First-principles data

- TlIn3Br4 [Cmmm]: r2SCAN+rVV10 electron effective mass 0.30 electron masses
- Br₆GeRbSc [#149]: r2SCAN+rVV10 electron effective mass 38.00 electron masses